When the neutral Rh vacancy (V(Rh)) in In3RhCa2 in P6_3/mmc, No. 194 (36-atom cell, from the pure elements) is calculated with HSE06 hybrid DFT (remark: doubtful: it includes the strain energy of another functional's geometry), the energy of formation is 2.3 eV.
We ran HSE06 hybrid DFT on the neutral As vacancy (V(As)) (site 1 of 3) in Al4Ga4PAs7 in R3, No. 146 (32-atom cell, from the pure elements) (remark: doubtful: it includes the strain energy of another functional's geometry) and found that its energy of formation is 2.9 eV.
When a neutral Ni-on-Zr antisite (Ni(Zr)) in Al3CuNiPdZr3 in P-6, No. 174 (27-atom cell, from the pure elements) is calculated with GGA-PBEsol, the energy of formation is 1.9 eV.
We ran HSE06 hybrid DFT on the neutral Y vacancy (V(Y)) in AlCoY3S7 in P6_3, No. 173 (24-atom cell, from the pure elements) (remark: doubtful: it includes the strain energy of another functional's geometry) and found that its energy of formation is 7.7 eV.